Calculated properties

Calculations on the band of the Hf-O stretch of OH bonded to Hf (the 3rd highest in wavenumber of 3 such; 2 modes per cell) at the reacting site before the step Hf-O-H* + HfCl4 → Hf-O-HfCl3* + HCl (earlier: HfCl4 binds at O-H and loses Cl as HCl, then H2O replaces the grafted group's Cl with OH, releasing HCl (three times)) on hydroxylated α-cristobalite SiO$_{2}$(101) (single silanols, 4.9 OH/nm²) (cell area 1.6 nm²) with GGA-PBEsol (remark: not checked against measurements; rough, from few k-points) yield an I$_{IR}$ per cell (in-plane, x + y) of 400 km/mol.
Calculations on aniline adsorbed on hydroxylated α-Al2O3(0001), with 15.3 bridging OH per nm² (coverage 0.73 per nm², intact) with r2SCAN+rVV10 (remark: not checked against measurements) yield an electronic adsorption energy ΔE$_{ads}$, exothermic negative of -0.74 eV.